VHfSSe3 [No. 6] | PBE+D3(BJ) | density of electronic states g(E) within roughly 0.2 eV on either side of the Fermi level: 0.450 states/eV per atom | spin polarisation of the electronic states near the Fermi level: 72.29 % | largest single-site spin moment (m_max): 1.153 Bohr magnetons
ScTaC2 [No. 166], (0001) in-plane biaxial strain of +1.6%, no out-of-plane cell relaxation | PBEsol | density of electronic states g(E) within roughly 0.2 eV on either side of the Fermi level: 0.151 states/eV per atom | average Fermi velocity: 5.892 10⁵ m/s | E_strain: 11.00 meV atom⁻¹ | half-trace of the in-plane stress tensor (compression negative): 9.261 GPa
B1 indium antimonide, under uniaxial strain of +0.5% in the [111] direction | PBE (remark: doubtful: the k-mesh, or the interpolation on it, may be too coarse) | density of electronic states g(E) within roughly 0.2 eV on either side of the Fermi level: 0.620 states/eV per atom | average Fermi velocity: 9.976 10⁵ m/s
BaCaSb4 [No. 6] | PBE (remark: doubtful) | density of electronic states g(E) within roughly 0.2 eV on either side of the Fermi level: 0.234 states/eV per atom
ErNbS4 [I-4m2] | PBE | density of electronic states g(E) within roughly 0.2 eV on either side of the Fermi level: 3.226 states/eV per atom
AsP2 [P21/m] | PBE+D3(BJ) | density of electronic states g(E) within roughly 0.2 eV on either side of the Fermi level: 0.312 states/eV per atom
Si3CGe2 [No. 156], biaxial ε∥ = +2%, (0001) plane | optB88-vdW (remark: doubtful) | density of electronic states g(E) within roughly 0.2 eV on either side of the Fermi level: 0.088 states/eV per atom
MnFePtNi [No. 99] | r2SCAN (remark: doubtful) | density of electronic states g(E) within roughly 0.2 eV on either side of the Fermi level: 0.664 states/eV per atom